Computed values

With DFT (r2SCAN), we obtain for a (111)-oriented surface of Ru (space group Fm-3m) (bulk cleaved between atomic layers separated by 2.19 Å, 15.3 Å slab, 1×1 in-plane cell, outermost Ru after relaxation) an atomic displacement along the outward surface normal from the bulk-truncated position of -0.08 Å, an in-plane displacement from the bulk position of 0.00 Å, a partial charge from Bader analysis of -0.06 e and a nearest-neighbour Ru-Ru distance of 2.591 Å.
Calculations on the [011]-oriented step edge on the aluminum-terminated (100) face of AlNi (space group Pm-3m) (unreconstructed, one layer high, from the vicinal (5 -1 1) surface with terraces 10.1 Å wide, second lowest-energy edge termination in PBEsol at midway chemical potentials, whose least coordinated atom is Al with 6 neighbours, stoichiometric, mean over the Al atoms with 9 neighbours within 2.98 Å) with DFT (PBEsol) yield an outward displacement from the bulk position normal to the vicinal surface of -0.05 Å and a mean signed deviation of bond lengths from their bulk values of -0.7 %.
With DFT (PBEsol), we obtain for a kink in the A-type step on the (111) surface of Cu (space group Fm-3m) (unreconstructed, from vicinal (659), kink spacing 8.8 Å, terrace width 8.3 Å, averaged over Cu atoms with coordination number 7 (cutoff 3.03 Å)) an outward displacement from the bulk position normal to the vicinal surface of -0.13 Å, a mean signed deviation of bond lengths from their bulk values of -2.0 % and a mean energy of the filled d states (E$_F$ set to zero) of -2.42 eV.
Calculations on a (111)-oriented surface of Rh (space group Fm-3m) (slab t = 15.4 Å, (1×1) relaxed, layer spacing at cut d = 2.19 Å, Rh site 2.14 Å below top atom) with DFT (r2SCAN) yield an atomic displacement along the outward surface normal from the bulk-truncated position of -0.01 Å, an in-plane displacement from the bulk position of 0.00 Å, a partial charge from Bader analysis of 0.05 e and a nearest-neighbour Rh-Rh distance of 2.645 Å.
Calculations on the open [11-2] step on the (111) surface of CoSi$_2$ (fluorite structure, unreconstructed, terrace ending in a whole Si-Co-Si layer, one layer high, from the vicinal (153) surface with terraces 5.6 Å wide, third lowest-energy edge termination in PBEsol at midway chemical potentials, whose least coordinated atom is Co with 4 neighbours, with 1 fewer Si atom per period than the crystal and its terraces would have, mean over the Si atoms with 7 neighbours within 2.76 Å) with DFT (PBEsol) yield an outward displacement from the bulk position normal to the vicinal surface of -0.05 Å and a mean signed deviation of bond lengths from their bulk values of -1.0 %.
Calculations on the step running along the [1-10] direction on the (110) facet of MoSi$_2$ (C11b structure, unreconstructed, one layer high, from the vicinal (1 1 -1) surface with terraces 7.8 Å wide, lowest-energy edge termination in PBEsol at midway chemical potentials, whose least coordinated atom is Si with 5 neighbours, with 1 more Si atom per period than the crystal and its terraces would have, for the Mo atom with 8 neighbours within 3.13 Å) with DFT (PBEsol) yield an outward displacement from the bulk position normal to the vicinal surface of -0.11 Å, a mean signed deviation of bond lengths from their bulk values of -1.5 % and a mean energy of the filled d states (E$_F$ set to zero) of -2.50 eV.
Calculations on the step running along the [1-10] direction on the (110) facet of Mo (space group Im-3m) (unreconstructed monatomic step, vicinal (3 3 -2) surface, terrace width 4.7 Å, Mo atom with coordination number 7 (cutoff 3.25 Å)) with DFT (PBEsol) yield an outward displacement from the bulk position normal to the vicinal surface of -0.25 Å, a mean signed deviation of bond lengths from their bulk values of -4.6 % and a mean energy of the filled d states (E$_F$ set to zero) of -2.14 eV.
Calculations on the open [11-2] step on the (111) surface of NiSi$_2$ (fluorite structure, unreconstructed, terrace ending in a whole Si-Ni-Si layer, one layer high, from the vicinal (021) surface with terraces 3.8 Å wide, second lowest-energy edge termination in PBEsol at midway chemical potentials, whose least coordinated atom is Ni with 4 neighbours, with 1 fewer Si atom per period than the crystal and its terraces would have, for the Ni atom with 4 neighbours within 2.80 Å) with DFT (PBEsol) yield an outward displacement from the bulk position normal to the vicinal surface of -0.24 Å, a mean signed deviation of bond lengths from their bulk values of -4.6 % and a mean energy of the filled d states (E$_F$ set to zero) of -2.23 eV.
Calculations on the step running along the [1-11] direction on the (110) facet of AlRu (space group Pm-3m) (vicinal (4 3 -1), 8.5 Å terraces, step height 1 ML, no reconstruction, avg. over Ru sites with CN = 10 for r$_{cut}$ = 3.09 Å) with DFT (PBEsol) yield an outward displacement from the bulk position normal to the vicinal surface of -0.04 Å, a mean signed deviation of bond lengths from their bulk values of -0.6 % and a mean energy of the filled d states (E$_F$ set to zero) of -1.89 eV.
With DFT (r2SCAN), we obtain for the (311) surface of TiN (space group Fm-3m) (15.3 Å slab, relaxed in the 1×1 cell, cut between atomic planes 0.64 Å apart, with N outermost on one side and Ti on the other, on the side cut with Ti outermost, for the Ti atom 1.15 Å below the outermost atom) (remark: r2SCAN probably overstates the clean faces' magnetism) an atomic displacement along the outward surface normal from the bulk-truncated position of -0.05 Å, an in-plane displacement from the bulk position of 0.11 Å, a partial charge from Bader analysis of 1.62 e, a minimum Ti-N distance of 2.028 Å and an atomic magnetic moment of 0.05 μ_B.
Calculations on the step running along the [010] direction on the (100) facet of Al (space group Fm-3m) (unreconstructed monatomic step, vicinal (301) surface, terrace width 6.0 Å, Al atom with coordination number 9 (cutoff 3.41 Å)) with DFT (PBEsol) yield an outward displacement from the bulk position normal to the vicinal surface of 0.10 Å and a mean signed deviation of bond lengths from their bulk values of 0.9 %.